Computed values

compound & space group & method & remark & formation energy [eV/atom] \\
\hline
NbWAl$_{10}$ & No. 148 & WC & doubtful: it includes the strain energy of another functional's geometry & -0.20 \\
LuV$_{4}$Sn$_{2}$ & No. 58 & PBE & - & -0.03 \\
WReS4 & P-3m1 & r2SCAN & doubtful: it includes the strain energy of another functional's geometry & -0.59 \\
ordered Mg$_{0.75}$Zn$_{0.25}$Se & No. 215 & AM05 & - & -1.05 \\
ordered Si$_{0.25}$Ge$_{0.75}$ & No. 115 & PBEsol & - & 0.01 \\
Ta2Nb2ZrWN6 & P-6 & PBE & - & -1.10 \\
Al$_{3}$AsSb$_{2}$ & No. 156 & PBE & doubtful: it includes the strain energy of another functional's geometry & -0.25 \\
NiAgCu2In2 & P-6m2 & rVV10 & doubtful: it includes the strain energy of another functional's geometry & 0.13 \\